Calculated properties

SrRhPdP2 (space group I-4m2, #119) was studied in r²SCAN, where its mean net atomic charge of Sr from Bader analysis equals 1.38 e, its mean net atomic charge of Rh from Bader analysis equals -0.24 e, its mean net atomic charge of Pd from Bader analysis equals -0.21 e and its mean net atomic charge of P from Bader analysis equals -0.46 e.
Within r²SCAN, FeCo4Ir (space group P4/mmm, #123) is found to have a mean net atomic charge of Fe from Bader analysis of 0.26 e, a mean net atomic charge of Co from Bader analysis of 0.09 e and a mean net atomic charge of Ir from Bader analysis of -0.61 e.
Within r²SCAN, NaEuB12 (space group Fm-3m, #225) is found to have a mean net atomic charge of Na from Bader analysis of 0.89 e, a mean net atomic charge of Eu from Bader analysis of 1.72 e and a mean net atomic charge of B from Bader analysis of -0.22 e.
C18H28CuN6O10 (space group P-1, #2) was studied in r²SCAN+rVV10, where its mean net atomic charge of N from Bader analysis equals -0.64 e, its mean net atomic charge of H from Bader analysis equals 0.26 e, its mean net atomic charge of Cu from Bader analysis equals 1.09 e, its mean net atomic charge of C from Bader analysis equals 0.29 e and its mean net atomic charge of O from Bader analysis equals -0.96 e.